Calculated properties

When an Al atom (bonded to 2 C and Cl, and to Ge of the surface) of intact adsorbed AlMe2Cl on bare Ge(100), with buckled dimers (p(2×2)) (coverage 0.78 per nm²) is calculated with r²SCAN ΔSCF on r²SCAN+rVV10 geometries (remark: not checked against measurements; at best metastable, as a reacted form is lower), the shift in Al 2p3/2 binding energy from that of Al bonded to 2 C and Cl in gas-phase dimethylaluminum chloride (DMAC) is -2.77 eV, the ΔEi of the Al 2p3/2 level w.r.t. Al bonded to 2 C and Cl in gaseous AlMe2Cl is -0.35 eV and the Al 2p3/2 CLS final-state contribution (ref. Al bonded to 2 C and Cl, gaseous AlMe2Cl) is -2.42 eV.

We ran PBEsol ΔSCF on r²SCAN+rVV10 geometries on an Al atom (in C4H10AlO; bonded to O and C, and to Cl of the surface) of reacted AlMe2(OiPr) (split into C4H10AlClO (with Cl from the slab, with no bond to the surface) and CH3 (on Si)) on fully Cl-covered Si(111) (one terminal Cl per top Si) (at a coverage of 0.87/nm²) (remark: not checked against measurements; other products may be lower) and found that its Al 2p3/2 core-level shift relative to Al bonded to O and 2 C in gas-phase AlMe2(OiPr) is 0.14 eV.

We ran HSE06 ΔSCF on r²SCAN+rVV10 geometries on an Al atom (in CH3Al; bonded to C, and to 3 O of the surface) of the adsorbed product of the step O-H* + O-AlMe2* → (O)2AlMe* + CH4 (earlier: AlMe3 monomer binds at O-H and loses Me as CH4) on hydroxylated hexagonal La2O3(0001) surface at a coverage of 10.0 OH nm⁻² (at a coverage of 0.83/nm²) (remark: not checked against measurements; one of several forms of this termination; the surface is metastable, as it has a lower form; the product may have lower forms; a little less sure, as it converged slowly) and found that its ΔBE(Al 2p3/2) vs. Al bonded to 3 C in AlMe3(g) is -3.12 eV.

We ran r²SCAN ΔSCF on r²SCAN+rVV10 geometries on an Al atom (in C4H10AlO; bonded to O and C, and to Ge of the surface) of reacted AlMe2(OiPr) (split into C4H10AlO (on Ge and Si) and CH3 (on Si)) on clean Si0.5Ge0.5(100)-p(2×2) with buckled dimers (at a coverage of 0.82/nm²) (remark: not checked against measurements; one random arrangement of the alloy; other products may be lower) and found that its Al 2p3/2 core-level shift relative to Al bonded to O and 2 C in gas-phase AlMe2(OiPr) is -0.31 eV, its initial-state part of the Al 2p3/2 shift (relative to Al bonded to O and 2 C in gaseous AlMe2(OiPr)) is 2.44 eV and its Al 2p3/2 CLS, final-state (screening) term, relative to Al bonded to O and 2 C in gaseous AlMe2(OiPr) is -2.75 eV.

We ran HSE06 ΔSCF on r²SCAN+rVV10 geometries on an Al atom (bonded to 3 O, and to O of the surface) of intact adsorbed Al(OiPr)3 on surface-hydroxylated (0001) α-Al2O3 (areal density of bridging OH = 15.3 nm⁻²) (at a coverage of 0.73/nm²) (remark: not checked against measurements) and found that its core-level Al 2p3/2 binding-energy shift (relative to Al bonded to 3 O in gaseous Al(OiPr)3) is -1.71 eV.

When an Al atom (bonded to 3 C, and to O of the surface) of intact adsorbed AlMe3 on bare m-HfO2(-111) surface (at a coverage of 0.76/nm²) is calculated with HSE06 ΔSCF on r²SCAN+rVV10 geometries (remark: not checked against measurements), the ΔBE(Al 2p3/2) vs. Al bonded to 3 C in AlMe3(g) is -1.86 eV.

We ran HSE06 ΔSCF on r²SCAN+rVV10 geometries on an Al atom (bonded to 3 Cl, and to 3 O of the surface) of intact adsorbed AlCl3 on AlN(0001) with OH (θ = 3/4) and H2O (θ = 1/4) coadsorbed on separate top-layer Al atoms (at a coverage of 1.00/nm²) (remark: its lab check passed, but had no case like this; the slab has an unscreened polarization field; the surface is metastable, as it has a lower form; the slab's own field lowers the top's lines by roughly 0.55 eV against the substrate's; a bond of the surface opens) and found that its Al 2p3/2 CLS relative to the substrate component is 0.78 eV.

When an Al atom (in CH3Al; bonded to C, and to 3 O of the surface) of the adsorbed product of the step O-H* + O-AlMe2* → (O)2AlMe* + CH4 (earlier: AlMe3 monomer binds at O-H and loses Me as CH4) on non-crystalline Ta2O5 carrying 4.7 OH per nm² of surface (at a coverage of 0.79/nm²) is calculated with PBEsol ΔSCF on r²SCAN+rVV10 geometries (remark: not checked against measurements; one small patch, and a learned potential made the glass; the surface is metastable, as it has a lower form; the product may have lower forms), the ΔBE(Al 2p3/2) vs. Al bonded to 3 C in AlMe3(g) is -0.99 eV.

When an Al atom (bonded to 3 Cl, and to N of the surface) of intact adsorbed AlCl3 on a-Si3N4 carrying 4.3 F and 4.3 NH per square nanometre (at a coverage of 0.86/nm²) is calculated with HSE06 ΔSCF on r²SCAN+rVV10 geometries (remark: not checked against measurements; one small patch, and a learned potential made the glass; the surface is metastable, as it has a lower form), the Al 2p3/2 CLS relative to Al coordinated to 3 Cl in an isolated AlCl3 molecule is -3.08 eV.

When a surface Al atom (bonded to 6 Ru and 3 Al, and to Ni of the adsorbate; 0.1 Å below the adsorbate-free surface's top heavy atom; one of 2 alike) beside intact adsorbed NiCp2 on clean (110)-oriented RuAl surface (at a coverage of 1.00/nm²) is calculated with PBEsol ΔSCF on r²SCAN+rVV10 geometries (remark: its lab check passed, but had no case like this; partly dissociated, with a bond stretched by over 18%), the Al 2p3/2 CLS relative to the substrate component is 0.04 eV.

When an Al atom (bonded to 3 Cl, and to N of the surface) of intact adsorbed AlCl3 on NH/TiN(111) (1 ML, bulk-continuation N sites) (at a coverage of 1.08/nm²) is calculated with RPBE ΔSCF on r²SCAN+rVV10 geometries (remark: not checked against measurements; an idealized termination; a bond of the surface opens), the work-function-corrected Al 2p3/2 binding energy shift vs. Al with 3 bonded Cl neighbours in AlCl3 vapour (Φ of the adsorbate-free surface added) is -5.60 eV.

We ran r²SCAN ΔSCF on r²SCAN+rVV10 geometries on an Al atom (bonded to 3 Cl, and to O of the surface) of intact adsorbed AlCl3 on bare m-ZrO2(-111) surface (at a coverage of 0.75/nm²) (remark: not checked against measurements; at best metastable, as a reacted form is lower) and found that its Al 2p3/2 CLS relative to Al coordinated to 3 Cl in an isolated AlCl3 molecule is -2.91 eV, its initial-state term of ΔEB(Al 2p3/2) relative to Al attached to 3 Cl in AlCl3 gas is -1.59 eV and its electronic relaxation part of the aluminum 2p3/2 XPS shift, referenced to Al attached to 3 Cl in AlCl3 vapour is -1.32 eV.